DFT results

We ran r²SCAN+U+rVV10 on cupric oxide(001) surface [P-1] and found that its ionization potential is 5.58 eV. Experiment gives CuO (C2/c) an ionisation energy of 5.3 eV.

We ran r²SCAN+rVV10 on Sr3Sn2Se5 [C2/m] and found that its density is 5.08 g/cm³, its energy above competing phases is 47 meV/atom and its cohesive energy is 4.20 eV/atom.

When TiRu4Ga3 intermetallic [I4/mmm] is calculated with DFT (r2SCAN), the shear modulus is 107 GPa and the Young's modulus is 278 GPa.

When terbium bismuth oxide (Tb3BiO6) [Ia-3] is calculated with r²SCAN for the defects, against the other code's G0W0 band edges, the p-type doping limit above G0W0's valence-band top is 0.78 eV and the n-type doping limit below G0W0's conduction-band bottom is 1.77 eV.

We ran DFT (r2SCAN) on lanthanum nickel germanide (LaNiGe3) [I4mm] and found that its formation energy is -0.64 eV per atom.

We ran r²SCAN+rVV10 on barium disilicide [P6/mmm] (face: (0 0 1)) and found that its share of the equilibrium shape on {0001} is 0.0 %.

We ran DFT (r2SCAN) on CaCeHfPN5 [Fmmm] and found that its volume is 11.9 Å³ per atom.

When Zr2Pb [Pnma] is calculated with DFT (r2SCAN), the formation energy is -0.32 eV per atom.

We ran r²SCAN+rVV10 on BeAlO2(OH) [R3m] and found that its net magnetic moment is 0.00 μB per atom.

We ran DFT-LDA on Mo2CoGa3 [P4132] and found that its density is 9.71 g/cm³, its energy above competing phases is 80 meV/atom and its states at Fermi level is 0.57 per eV per atom.

When Tl3Hf4Zr2N4 [P63/mmc] (no spin) is calculated with DFT (r2SCAN), the formation energy is -1.13 eV per atom.

When sodium thorium molybdenum oxide (Na2ThMoO6) [Cmc2_1] is calculated with DD-r²SCANH with spin-orbit coupling, the computed band gap is 5.73 eV.

When CaMgGe2O6 [C2/c] is calculated with r²SCAN+U, scaled to measurement, the energy of Mn²⁺'s emission from r2SCAN+U is 1.86 eV.

We ran DFT (r2SCAN) on the (10-12) face of aluminum niobium nitride (AlNb2N3) [P6_3/mmc] and found that its surface energy is 2.95 J/m².

When molybdenum nickel zinc nitride (Mo6NiZn3N2) [R32] is calculated with DFT (r2SCAN), the volume is 12.7 Å³ per atom.

We ran DFT (r2SCAN) on Tl4Zr2Si3O12 [R-3c] and found that its formation energy is -2.55 eV per atom.

We ran DFT (r2SCAN) on the (11-21) face of LaCo2Al3 intermetallic [P6/mmm] and found that its surface energy is 1.39 J/m².

We ran DFT (r2SCAN) on an isolated O solute atom in terbium zirconium nitride (Tb5ZrN6) [P6_3/mmc] and found that its heat of solution of O on N's site is -7.51 eV, its heat of solution of O on N's site at saturation is -0.43 eV and its change of volume by one atom of O on N's site is -2.1 Å³.

When cesium copper aluminum telluride (CsCuAl2Te4) [Ima2] is calculated with r²SCAN+rVV10, the density is 4.29 g/cm³, the energy above competing phases is 48 meV/atom and the cohesive energy is 3.45 eV/atom.

When TlSr2MnMoReO12 [C2/c] is calculated with DFT (r2SCAN), the shear modulus is 21 GPa and the Young's modulus is 55 GPa.

We ran DFT (r2SCAN) on Ba8Bi3AsSe2 [P2_1/m] and found that its density is 5.48 g/cm³, its energy above competing phases is 41 meV/atom and its cohesive energy is 3.73 eV/atom.

When the (410) face of LaSn intermetallic [Pnma] is calculated with DFT (r2SCAN), the adsorption energy of whole N2 in r2SCAN is -1.38 eV.

When Mg16Ge16AsN31 [P1] is calculated with DFT (r2SCAN), the volume is 12.0 Å³ per atom.

When barium oxide [I4_1md] is calculated with DFT (r2SCAN), the net magnetic moment is 0.00 μB per atom.